Compound  Space group  Case  Theory  Result  experimental value
geikielite (MgTiO3)  -  ion: Cu, by: interstitial, directions: 1  a learned potential (on structures that it relaxed and DFT didn't)  migration barrier for interstitial Cu along the easiest path, by a learned potential 1.854 eV  -
Ca3Au4Ga4 intermetallic  No. 71  -  r2SCAN meta-GGA  magnetic moment 0.00 μB per atom  -
Rh2O3(II)-type Ga2O3  -  -  r2SCAN meta-GGA  shear modulus 108 GPa; Young's modulus 281 GPa  Ga2O3 (β, C2/m): shear modulus = 88 GPa (Voigt average from measured single-crystal stiffnesses), Young's modulus = 261 GPa (single crystal, thin suspended crystal, nanomechanical resonator)
lanthanum manganese iron oxide (LaMn3Fe4O12)  No. 204  -  r²SCAN+U  largest atomic moment 3.95 μB; magnetisation 0.00 T; lead of parallel spins over the best other order -130 meV per magnetic atom  -
SbSiTe3  R-3  (0001) surface, against: water  r²SCAN+rVV10  semilocal ionisation energy 4.72 eV; semilocal electron affinity 4.00 eV  -
GdRhTe  P63mc  -  r2SCAN meta-GGA  formation energy -1.11 eV per atom  -
MoBrCl3  No. 2  -  r²SCAN+U+rVV10  largest atomic moment 1.44 μB; magnetisation 0.00 T; lead of parallel spins over the best other order -20 meV per magnetic atom  -
thallium silver cadmium selenide (TlAgCd2Se4)  No. 8  -  r2SCAN meta-GGA  magnetic moment 0.00 μB per atom  -
Bi4Si3O12  No. 220  -  the study of doping limits (r²SCAN, against HSE06's band edges)  p-type doping limit above the valence-band top 0.85 eV; n-type doping limit below the conduction-band bottom 1.47 eV  -
potassium titanium tantalum oxide (KTiTaO5)  No. 62  -  DFT (PBEsol)  volume 14.0 Å³ per atom  -
holmium antimonide (HoSb)  No. 225  -  r2SCAN meta-GGA  energy of the cheapest swap of two unlike atoms 7.40 eV  -
Ag2HgSnTeSe3  Cm  -  HSE06 hybrid DFT  theoretical band gap 0.26 eV  -